Relaxed structures from a DFT study of CH3CH2I adsorbed on Ru(0001) precovered with 11.8 F per nm²

They can include metastable forms and reference structures, such as a clean host or a free molecule. Learned potentials proposed many of the starting structures, and made any amorphous part.

A slab (C2F12H5IRu64), relaxed in rev-vdW-DF2 with the first 32 atoms held:
84
Lattice="10.8425 0 0 -5.4212 9.3898 0 0 0 25" pbc="T T F"
Ru 0 1.565 6
Ru 2.711 1.565 6
Ru 5.421 1.565 6
Ru 8.132 1.565 6
Ru -1.355 3.912 6
Ru 1.355 3.912 6
Ru 4.066 3.912 6
Ru 6.777 3.912 6
Ru -2.711 6.26 6
Ru 0 6.26 6
Ru 2.711 6.26 6
Ru 5.421 6.26 6
Ru -4.066 8.607 6
Ru -1.355 8.607 6
Ru 1.355 8.607 6
Ru 4.066 8.607 6
Ru 1.355 0.783 8.138
Ru 4.066 0.783 8.138
Ru 6.777 0.783 8.138
Ru 9.487 0.783 8.138
Ru 0 3.13 8.138
Ru 2.711 3.13 8.138
Ru 5.421 3.13 8.138
Ru 8.132 3.13 8.138
Ru -1.355 5.477 8.138
Ru 1.355 5.477 8.138
Ru 4.066 5.477 8.138
Ru 6.777 5.477 8.138
Ru -2.711 7.825 8.138
Ru 0 7.825 8.138
Ru 2.711 7.825 8.138
Ru 5.421 7.825 8.138
Ru 0.001 1.563 10.293
Ru 2.72 1.557 10.287
Ru 5.428 1.561 10.281
Ru 8.132 1.567 10.282
Ru -1.36 3.912 10.274
Ru 1.355 3.924 10.283
Ru 4.084 3.921 10.282
Ru 6.777 3.914 10.286
Ru -2.709 6.26 10.287
Ru 0.001 6.263 10.282
Ru 2.714 6.263 10.277
Ru 5.424 6.257 10.289
Ru -4.066 8.601 10.277
Ru -1.351 8.607 10.284
Ru 1.36 8.607 10.272
Ru 4.069 8.604 10.276
Ru 1.368 0.782 12.326
Ru 4.088 0.79 12.342
Ru 6.796 0.787 12.327
Ru 9.499 0.785 12.338
Ru 0.006 3.149 12.321
Ru 2.696 3.125 12.29
Ru 8.155 3.129 12.345
Ru -1.321 5.48 12.317
Ru 1.374 5.491 12.338
Ru 6.789 5.477 12.318
Ru 2.731 7.834 12.323
Ru -2.688 7.855 12.323
Ru 5.422 7.85 12.343
Ru 5.397 3.096 12.352
Ru 4.026 5.469 12.36
Ru 0.003 7.823 12.357
F 9.306 2.244 13.943
F 1.434 2.38 13.925
F 8.083 4.632 13.943
F 5.364 4.673 13.905
F 6.701 7.039 13.924
F 5.246 9.293 13.947
F 4.416 2.133 13.988
F -0.06 4.809 13.962
F 2.689 5.111 13.993
F -2.602 9.268 13.967
F 6.899 0.959 14.236
F 2.923 7.845 14.236
I 0.108 7.834 15.043
H -2.264 6.532 15.06
C -1.69 6.896 15.914
H -0.76 4.991 16.367
H -2.197 7.756 16.366
C -1.29 5.806 16.875
H -2.218 5.389 17.303
H -0.675 6.18 17.706

A slab (C2F12H5IRu64), relaxed in rev-vdW-DF2 with the first 32 atoms held:
84
Lattice="10.8425 0 0 -5.4212 9.3898 0 0 0 25" pbc="T T F"
Ru 0 1.565 6
Ru 2.711 1.565 6
Ru 5.421 1.565 6
Ru 8.132 1.565 6
Ru -1.355 3.912 6
Ru 1.355 3.912 6
Ru 4.066 3.912 6
Ru 6.777 3.912 6
Ru -2.711 6.26 6
Ru 0 6.26 6
Ru 2.711 6.26 6
Ru 5.421 6.26 6
Ru -4.066 8.607 6
Ru -1.355 8.607 6
Ru 1.355 8.607 6
Ru 4.066 8.607 6
Ru 1.355 0.783 8.138
Ru 4.066 0.783 8.138
Ru 6.777 0.783 8.138
Ru 9.487 0.783 8.138
Ru 0 3.13 8.138
Ru 2.711 3.13 8.138
Ru 5.421 3.13 8.138
Ru 8.132 3.13 8.138
Ru -1.355 5.477 8.138
Ru 1.355 5.477 8.138
Ru 4.066 5.477 8.138
Ru 6.777 5.477 8.138
Ru -2.711 7.825 8.138
Ru 0 7.825 8.138
Ru 2.711 7.825 8.138
Ru 5.421 7.825 8.138
Ru -0.006 1.562 10.293
Ru 2.716 1.564 10.276
Ru 5.427 1.56 10.295
Ru 8.136 1.557 10.274
Ru -1.355 3.911 10.276
Ru 1.354 3.911 10.278
Ru 4.068 3.916 10.285
Ru 6.779 3.912 10.274
Ru -2.711 6.26 10.275
Ru -0.004 6.261 10.275
Ru 2.71 6.268 10.296
Ru 5.421 6.26 10.272
Ru -4.065 8.606 10.273
Ru -1.354 8.604 10.275
Ru 1.362 8.608 10.272
Ru 4.06 8.608 10.274
Ru 1.348 0.78 12.303
Ru 4.058 0.774 12.328
Ru 6.779 0.782 12.341
Ru -0.018 3.131 12.32
Ru 2.695 3.123 12.332
Ru 5.42 3.128 12.323
Ru 8.119 3.13 12.322
Ru -1.308 5.446 12.336
Ru 1.343 5.472 12.321
Ru 4.077 5.479 12.339
Ru 6.729 5.455 12.317
Ru 0.008 7.825 12.329
Ru 2.71 7.826 12.348
Ru 5.417 7.826 12.322
Ru -2.713 7.873 12.324
Ru 9.495 0.78 12.372
F -2.695 6.261 13.825
F 1.345 2.301 13.944
F 4.218 2.275 13.926
F 5.494 4.798 13.937
F 2.7 4.854 13.92
F -0.142 4.725 13.962
F -2.64 9.238 13.962
F 6.625 0.857 14.246
F 7.982 3.381 14.222
F 2.683 7.628 14.24
F 5.552 7.636 14.229
F -0.125 7.74 14.221
I 9.447 0.977 15.055
H 1.136 0.051 15.335
C 0.473 0.44 16.108
H 0.815 1.419 16.461
H 5.197 7.89 16.77
C 5.57 8.832 17.189
H -4.334 8.616 17.729
H 4.848 9.218 17.922

A slab (C2F12H5IRu64), relaxed in rev-vdW-DF2 with the first 32 atoms held:
84
Lattice="10.8425 0 0 -5.4212 9.3898 0 0 0 25" pbc="T T F"
Ru 0 1.565 6
Ru 2.711 1.565 6
Ru 5.421 1.565 6
Ru 8.132 1.565 6
Ru -1.355 3.912 6
Ru 1.355 3.912 6
Ru 4.066 3.912 6
Ru 6.777 3.912 6
Ru -2.711 6.26 6
Ru 0 6.26 6
Ru 2.711 6.26 6
Ru 5.421 6.26 6
Ru -4.066 8.607 6
Ru -1.355 8.607 6
Ru 1.355 8.607 6
Ru 4.066 8.607 6
Ru 1.355 0.783 8.138
Ru 4.066 0.783 8.138
Ru 6.777 0.783 8.138
Ru 9.487 0.783 8.138
Ru 0 3.13 8.138
Ru 2.711 3.13 8.138
Ru 5.421 3.13 8.138
Ru 8.132 3.13 8.138
Ru -1.355 5.477 8.138
Ru 1.355 5.477 8.138
Ru 4.066 5.477 8.138
Ru 6.777 5.477 8.138
Ru -2.711 7.825 8.138
Ru 0 7.825 8.138
Ru 2.711 7.825 8.138
Ru 5.421 7.825 8.138
Ru 4.066 8.604 10.247
Ru -0.004 1.57 10.283
Ru 2.723 1.555 10.274
Ru 5.415 1.563 10.281
Ru 8.133 1.569 10.256
Ru -1.361 3.918 10.269
Ru 1.345 3.914 10.263
Ru 4.072 3.917 10.268
Ru 6.777 3.91 10.275
Ru -2.716 6.259 10.315
Ru -0.005 6.263 10.268
Ru 2.702 6.257 10.311
Ru 5.419 6.258 10.269
Ru -4.054 8.607 10.26
Ru -1.358 8.616 10.27
Ru 1.358 8.609 10.269
Ru 9.455 0.726 12.299
Ru 1.311 0.803 12.311
Ru 6.775 0.789 12.307
Ru -0.022 3.109 12.311
Ru 5.393 3.094 12.309
Ru 8.132 3.116 12.33
Ru 2.676 3.171 12.295
Ru -1.264 5.436 12.349
Ru 1.252 5.449 12.334
Ru 6.671 5.418 12.343
Ru 0.017 7.837 12.32
Ru 5.467 7.836 12.306
Ru -2.693 7.941 12.339
Ru 4.041 0.79 12.419
Ru 4.157 5.45 12.352
Ru 2.748 7.915 12.352
F -2.711 6.181 13.735
F 2.718 6.247 13.757
F 4.592 2.079 13.993
F -0.036 4.934 14.006
F 5.421 4.907 14
F 3.442 9.048 14.014
F -2.29 9.1 14.052
F 6.704 0.829 14.196
F 8.17 3.222 14.243
F 2.569 3.654 14.177
F 0.077 7.719 14.217
F 5.683 7.662 14.209
I 0.373 1.538 14.78
H 2.965 1.845 15.526
C 2.109 1.766 16.199
H 1.866 3.888 16.526
H 2.057 0.783 16.684
C 1.879 2.949 17.091
H 0.962 2.863 17.69
H 2.73 2.992 17.794

A slab (C2F12H5IRu64), relaxed in rev-vdW-DF2 with the first 32 atoms held:
84
Lattice="10.8425 0 0 -5.4212 9.3898 0 0 0 25" pbc="T T F"
Ru 0 1.565 6
Ru 2.711 1.565 6
Ru 5.421 1.565 6
Ru 8.132 1.565 6
Ru -1.355 3.912 6
Ru 1.355 3.912 6
Ru 4.066 3.912 6
Ru 6.777 3.912 6
Ru -2.711 6.26 6
Ru 0 6.26 6
Ru 2.711 6.26 6
Ru 5.421 6.26 6
Ru -4.066 8.607 6
Ru -1.355 8.607 6
Ru 1.355 8.607 6
Ru 4.066 8.607 6
Ru 1.355 0.783 8.138
Ru 4.066 0.783 8.138
Ru 6.777 0.783 8.138
Ru 9.487 0.783 8.138
Ru 0 3.13 8.138
Ru 2.711 3.13 8.138
Ru 5.421 3.13 8.138
Ru 8.132 3.13 8.138
Ru -1.355 5.477 8.138
Ru 1.355 5.477 8.138
Ru 4.066 5.477 8.138
Ru 6.777 5.477 8.138
Ru -2.711 7.825 8.138
Ru 0 7.825 8.138
Ru 2.711 7.825 8.138
Ru 5.421 7.825 8.138
Ru -0.002 1.563 10.28
Ru 2.715 1.559 10.275
Ru 5.422 1.563 10.282
Ru 8.132 1.565 10.271
Ru -1.359 3.91 10.283
Ru 1.348 3.905 10.286
Ru 4.067 3.912 10.296
Ru 6.779 3.914 10.283
Ru -2.709 6.262 10.288
Ru -0.015 6.268 10.278
Ru 2.712 6.27 10.285
Ru 5.428 6.261 10.276
Ru -4.065 8.607 10.287
Ru -1.356 8.605 10.287
Ru 1.355 8.612 10.282
Ru 4.066 8.609 10.28
Ru 1.333 0.814 12.316
Ru 4.062 0.804 12.344
Ru 6.767 0.794 12.327
Ru -0.019 3.133 12.341
Ru 2.692 3.127 12.326
Ru 5.417 3.136 12.34
Ru 8.118 3.131 12.327
Ru 1.358 5.476 12.296
Ru 4.057 5.497 12.323
Ru 6.754 5.47 12.347
Ru -2.709 7.825 12.32
Ru 0.036 7.815 12.348
Ru 2.696 7.839 12.34
Ru 5.387 7.83 12.321
Ru 9.491 0.779 12.355
Ru -1.329 5.45 12.351
F 4.253 2.243 13.943
F 2.665 4.718 13.917
F -1.317 7.011 13.918
F 6.799 6.999 13.925
F -2.627 9.386 13.931
F 1.276 2.234 13.969
F -0.313 4.497 13.983
F 5.631 4.577 13.95
F 4.109 7.154 13.964
F 1.365 7.409 13.982
F 6.568 0.781 14.238
F 8.038 3.294 14.242
I 9.42 0.833 15.039
H 1.148 0.052 15.318
H 5.457 8.086 15.751
C -5.136 9.138 15.917
C 0.393 0.151 17.368
H 0.606 1.222 17.484
H -4.185 8.981 17.804
H 4.914 9.288 17.944

A slab (C2F12H5IRu64), relaxed in rev-vdW-DF2 with the first 32 atoms held:
84
Lattice="10.8425 0 0 -5.4212 9.3898 0 0 0 25" pbc="T T F"
Ru 0 1.565 6
Ru 2.711 1.565 6
Ru 5.421 1.565 6
Ru 8.132 1.565 6
Ru -1.355 3.912 6
Ru 1.355 3.912 6
Ru 4.066 3.912 6
Ru 6.777 3.912 6
Ru -2.711 6.26 6
Ru 0 6.26 6
Ru 2.711 6.26 6
Ru 5.421 6.26 6
Ru -4.066 8.607 6
Ru -1.355 8.607 6
Ru 1.355 8.607 6
Ru 4.066 8.607 6
Ru 1.355 0.783 8.138
Ru 4.066 0.783 8.138
Ru 6.777 0.783 8.138
Ru 9.487 0.783 8.138
Ru 0 3.13 8.138
Ru 2.711 3.13 8.138
Ru 5.421 3.13 8.138
Ru 8.132 3.13 8.138
Ru -1.355 5.477 8.138
Ru 1.355 5.477 8.138
Ru 4.066 5.477 8.138
Ru 6.777 5.477 8.138
Ru -2.711 7.825 8.138
Ru 0 7.825 8.138
Ru 2.711 7.825 8.138
Ru 5.421 7.825 8.138
Ru -0.002 1.563 10.279
Ru 2.715 1.559 10.275
Ru 5.422 1.564 10.282
Ru 8.132 1.565 10.271
Ru -1.359 3.91 10.283
Ru 1.348 3.905 10.286
Ru 4.067 3.912 10.296
Ru 6.779 3.914 10.283
Ru -2.71 6.262 10.288
Ru -0.015 6.268 10.279
Ru 2.712 6.27 10.285
Ru 5.428 6.261 10.276
Ru -4.065 8.606 10.287
Ru -1.356 8.605 10.287
Ru 1.355 8.612 10.282
Ru 4.066 8.609 10.28
Ru 1.333 0.815 12.316
Ru 4.062 0.804 12.344
Ru 6.767 0.794 12.327
Ru -0.018 3.133 12.341
Ru 2.692 3.126 12.327
Ru 5.417 3.136 12.34
Ru 8.118 3.131 12.327
Ru 1.358 5.476 12.296
Ru 4.057 5.497 12.323
Ru 6.754 5.47 12.347
Ru -2.709 7.825 12.32
Ru 0.036 7.815 12.348
Ru 2.696 7.839 12.34
Ru 5.387 7.83 12.321
Ru 9.491 0.779 12.354
Ru -1.329 5.45 12.351
F 4.252 2.244 13.942
F 2.665 4.718 13.917
F -1.316 7.01 13.918
F 6.8 6.996 13.925
F -2.621 9.384 13.932
F 1.276 2.229 13.97
F -0.31 4.497 13.982
F 5.633 4.575 13.951
F 4.109 7.154 13.964
F 1.365 7.408 13.982
F 6.566 0.781 14.238
F 8.04 3.292 14.242
I 9.421 0.834 15.039
H -4.301 9.332 15.244
H 5.389 8.076 15.835
C -5.143 9.122 15.909
C 0.494 0.236 17.316
H 0.774 1.297 17.333
H -4.092 9.05 17.748
H 10.459 0.082 17.959
